Computed values

ordered Hf₀.₅Zr₀.₅TiSb (I4mm, No. 107), wavelength: 555, thickness: 200 by GGA-PBEsol => least plasma energy over polarisations 2.04 eV, ratio of the second-greatest to the greatest of the three principal plasma energies 1, reflectance at 555 nm 52 %, plasmonic quality −ε1/ε2 at 555 nm 0.00, lightness L* 77.3, redness a* -3
In₂Sb₂Te₅ (P-3m1, No. 164) by r²SCAN => least plasma energy over polarisations 2.42 eV, ratio of the second-greatest to the greatest of the three principal plasma energies 1, mean ε2 of the transitions between bands from 800 to 2500 nm 36.5
MgAl₅O₈ (F-43m, No. 216) by r²SCAN => least plasma energy over polarisations 2.74 eV, ratio of the second-greatest to the greatest of the three principal plasma energies 1, share of sunlight that a flat surface absorbs 70 %, transmittance of daylight through a film 10 nm thick 95 %, plasmonic quality −ε1/ε2 at 633 nm 0.00, reflectance at 633 nm 14 %
KBaGa (P-3m1), wavelength: 633, thickness: 10 by GGA-PBEsol => least plasma energy over polarisations 2.16 eV, ratio of the second-greatest to the greatest of the three principal plasma energies 1, reflectance at 633 nm 52 %, plasmonic quality −ε1/ε2 at 633 nm 0.67, lightness L* 74, redness a* -2
Ca2Au3Ga2 (Cmcm), wavelength: 555, thickness: 200 by GGA-PBEsol => least plasma energy over polarisations 3.56 eV, ratio of the second-greatest to the greatest of the three principal plasma energies 0.81, reflectance at 555 nm 57 %, plasmonic quality −ε1/ε2 at 555 nm 0.44, lightness L* 79.9, redness a* 1
ThSiTe (I4/mmm, No. 139) by r²SCAN => least plasma energy over polarisations 1.61 eV, ratio of the second-greatest to the greatest of the three principal plasma energies 1, share of sunlight that a flat surface absorbs 56 %, transmittance of daylight through a film 200 nm thick 0.00 %, plasmonic quality −ε1/ε2 at 555 nm 0.00, reflectance at 555 nm 39 %
Nd₅Se₇ (C2/m, No. 12) by r²SCAN => least plasma energy over polarisations 0.90 eV, ratio of the second-greatest to the greatest of the three principal plasma energies 0.43, share of sunlight that a flat surface absorbs 76 %, transmittance of daylight through a film 10 nm thick 83 %, plasmonic quality −ε1/ε2 at 633 nm 0.00, reflectance at 633 nm 18 %
Sc₄TiN₅ (I4/m, No. 87) by r²SCAN => least plasma energy over polarisations 3.91 eV, ratio of the second-greatest to the greatest of the three principal plasma energies 0.92, share of sunlight that a flat surface absorbs 61 %, transmittance of daylight through a film 200 nm thick 11 %, plasmonic quality −ε1/ε2 at 555 nm 0.00, reflectance at 555 nm 24 %
Ho₄Mn₃RuSi₄ (Pm, No. 6), wavelength: 555, thickness: 200 by r²SCAN => least plasma energy over polarisations 0.90 eV, ratio of the second-greatest to the greatest of the three principal plasma energies 0.54, reflectance at 555 nm 49 %, plasmonic quality −ε1/ε2 at 555 nm 0.00, lightness L* 75.3, redness a* -1
InSb₂Te₄ (R-3m, No. 166), wavelength: 633, thickness: 10 by r2SCAN+rVV10 => least plasma energy over polarisations 2.83 eV, ratio of the second-greatest to the greatest of the three principal plasma energies 1, reflectance at 633 nm 59 %, plasmonic quality −ε1/ε2 at 633 nm 0.00, lightness L* 83, redness a* 0.00
HfSBr (Pmmn) by r2SCAN+rVV10 => least plasma energy over polarisations 0.59 eV, ratio of the second-greatest to the greatest of the three principal plasma energies 0.59, share of sunlight that a flat surface absorbs 56 %, transmittance of daylight through a film 10 nm thick 92 %, plasmonic quality −ε1/ε2 at 633 nm 0.00, reflectance at 633 nm 39 %
Mn₄Co₅Ga (R-3m, No. 166), wavelength: 300, thickness: 10 by r²SCAN => least plasma energy over polarisations 0.72 eV, ratio of the second-greatest to the greatest of the three principal plasma energies 1, reflectance at 300 nm 57 %, plasmonic quality −ε1/ε2 at 300 nm 0.40, lightness L* 75, redness a* -2
Y₃GaN (Pm-3m, No. 221) by r²SCAN => least plasma energy over polarisations 3.25 eV, ratio of the second-greatest to the greatest of the three principal plasma energies 1, share of sunlight that a flat surface absorbs 51 %, transmittance of daylight through a film 10 nm thick 23 %, plasmonic quality −ε1/ε2 at 633 nm 0.00, reflectance at 633 nm 59 %
PrSbTe (P4/nmm, No. 129), wavelength: 555, thickness: 200 by GGA-PBEsol => least plasma energy over polarisations 1.78 eV, ratio of the second-greatest to the greatest of the three principal plasma energies 1, reflectance at 555 nm 38 %, plasmonic quality −ε1/ε2 at 555 nm 0.00, lightness L* 67.8, redness a* -6
La₄SbTe₂ (I-42d, No. 122) by r2SCAN+rVV10 => least plasma energy over polarisations 1.55 eV, ratio of the second-greatest to the greatest of the three principal plasma energies 1, share of sunlight that a flat surface absorbs 47 %, transmittance of daylight through a film 10 nm thick 68 %, plasmonic quality −ε1/ε2 at 633 nm 0.96, reflectance at 633 nm 57 %
CoPbGe (F-43m), wavelength: 555, thickness: 200 by GGA-PBEsol => least plasma energy over polarisations 5.27 eV, ratio of the second-greatest to the greatest of the three principal plasma energies 1, reflectance at 555 nm 46 %, plasmonic quality −ε1/ε2 at 555 nm 0.00, lightness L* 75.5, redness a* 5
TiW (Cmmm, No. 65), wavelength: 555, thickness: 200 by GGA-PBEsol => least plasma energy over polarisations 6.89 eV, ratio of the second-greatest to the greatest of the three principal plasma energies 0.97, reflectance at 555 nm 53 %, plasmonic quality −ε1/ε2 at 555 nm 0.07, lightness L* 79, redness a* 4
Cs₄Tl₂O (R-3m, No. 166) by r²SCAN => least plasma energy over polarisations 0.62 eV, ratio of the second-greatest to the greatest of the three principal plasma energies 1, share of sunlight that a flat surface absorbs 60 %, transmittance of daylight through a film 10 nm thick 47 %, plasmonic quality −ε1/ε2 at 633 nm 0.19, reflectance at 633 nm 52 %
La4HfN5 (C2/m) by r²SCAN => least plasma energy over polarisations 3.24 eV, ratio of the second-greatest to the greatest of the three principal plasma energies 0.96, share of sunlight that a flat surface absorbs 67 %, transmittance of daylight through a film 10 nm thick 67 %, plasmonic quality −ε1/ε2 at 633 nm 0.00, reflectance at 633 nm 21 %
fluorite-type cobalt disilicide (Fm-3m, No. 225), wavelength: 633, thickness: 10 by GGA-PBEsol => least plasma energy over polarisations 6.46 eV, ratio of the second-greatest to the greatest of the three principal plasma energies 1, reflectance at 633 nm 24 %, plasmonic quality −ε1/ε2 at 633 nm 0.00, lightness L* 62, redness a* -2
2H-TaS2 (P63/mmc) by r²SCAN => least plasma energy over polarisations 1.21 eV, ratio of the second-greatest to the greatest of the three principal plasma energies 1, share of sunlight that a flat surface absorbs 70 %, transmittance of daylight through a film 10 nm thick 73 %, plasmonic quality −ε1/ε2 at 633 nm 0.00, reflectance at 633 nm 21 %
CaMg₄Zn (Pmma, No. 51), wavelength: 300, thickness: 10 by GGA-PBEsol => least plasma energy over polarisations 3.86 eV, ratio of the second-greatest to the greatest of the three principal plasma energies 0.88, reflectance at 300 nm 69 %, plasmonic quality −ε1/ε2 at 300 nm 1.77, lightness L* 93, redness a* -1
Ta5W3 (P4/mmm), wavelength: 1800, thickness: 10 by r2SCAN+rVV10 => least plasma energy over polarisations 5.65 eV, ratio of the second-greatest to the greatest of the three principal plasma energies 1, reflectance at 1800 nm 90 %, plasmonic quality −ε1/ε2 at 1800 nm 1.50, lightness L* 77, redness a* -1
MnFeCo₆ (Amm2, No. 38), wavelength: 633, thickness: 10 by r²SCAN => least plasma energy over polarisations 6.44 eV, ratio of the second-greatest to the greatest of the three principal plasma energies 1